Calculated properties

B3-type AlN with cation-site occupancies of 12.5% B and 12.5% Gd, unstressed, disorder represented by a single Al36B6Gd6N48 quasirandom cell by DFT-LDA (remark: not checked against measurements) -> energy relative to the wurtzite phase 37.9 meV per formula unit
nonpolar layered hexagonal GaN in which the layers are held flat, calcium substitutes for 18.8% of the cations and 6.25% of the nitrogen sites are left empty to compensate, unstressed, disorder represented by a single Ga39Ca9N45 quasirandom cell by DFT-LDA (remark: not checked against measurements) -> energy relative to the wurtzite phase 280.6 meV per formula unit
planar-constrained hexagonal h-AlN with 4.17% of the cations replaced by Ga and 4.17% by Lu, unstressed, disorder represented by a single Al44Ga2Lu2N48 quasirandom cell by HSE06 on r2SCAN+rVV10 geometries (remark: not checked against measurements) -> energy relative to the wurtzite phase 226.2 meV per formula unit
B3-type GaN with cation-site occupancies of 12.5% Li and 12.5% Ta, unstressed, disorder represented by a single Ga36Li6Ta6N48 quasirandom cell by DFT (r2SCAN) (remark: not checked against measurements) -> energy relative to the wurtzite phase -50.4 meV per formula unit
planar-constrained hexagonal h-ZnO with 8.33% of the cations replaced by Na and 8.33% by Al, unstressed, disorder represented by a single Zn40Na4Al4O48 quasirandom cell by DFT (PBEsol) (remark: not checked against measurements) -> energy relative to the wurtzite phase 76.2 meV per formula unit
Li/Sc co-doped rocksalt ZnO with 4.17% Li and 4.17% Sc on the cation sites, unstressed, disorder represented by a single Zn44Li2Sc2O48 quasirandom cell by DFT-LDA (remark: the same calculation in r2SCAN+rVV10 missed its lab check) -> energy relative to the wurtzite phase 160.2 meV per formula unit
B3-type GaN with cation-site occupancies of 8.33% Li and 8.33% P, unstressed, disorder represented by a single Ga40Li4P4N48 quasirandom cell by DFT (PBEsol) (remark: not checked against measurements) -> energy relative to the wurtzite phase -60.0 meV per formula unit
zinc blende GaN with Zn on 25% of the cation sites and Ge on 25% of the cation sites, stress-free, one quasi-random Ga24Zn12Ge12N48 cell by r2SCAN+rVV10 (remark: not checked against measurements) -> energy relative to the wurtzite phase 1.2 meV per formula unit
B3-type AlN with cation-site occupancies of 8.33% Be and 8.33% Ge, unstressed, disorder represented by a single Al40Be4Ge4N48 quasirandom cell by HSE06 on r2SCAN+rVV10 geometries (remark: not checked against measurements) -> energy relative to the wurtzite phase 24.9 meV per formula unit
B3-type GaN with cation-site occupancies of 12.5% Ca and 12.5% Sn, unstressed, disorder represented by a single Ga36Ca6Sn6N48 quasirandom cell by HSE06 on r2SCAN+rVV10 geometries (remark: not checked against measurements) -> energy relative to the wurtzite phase 19.7 meV per formula unit
Be/Sn co-doped rocksalt AlN with 4.17% Be and 4.17% Sn on the cation sites, unstressed, disorder represented by a single Al44Be2Sn2N48 quasirandom cell by r2SCAN+rVV10 (remark: this method missed its lab check) -> energy relative to the wurtzite phase 353.3 meV per formula unit
Ga/Gd co-doped rocksalt AlN with 4.17% Ga and 4.17% Gd on the cation sites, unstressed, disorder represented by a single Al44Ga2Gd2N48 quasirandom cell by DFT (r2SCAN) (remark: the same calculation in r2SCAN+rVV10 missed its lab check) -> energy relative to the wurtzite phase 423.8 meV per formula unit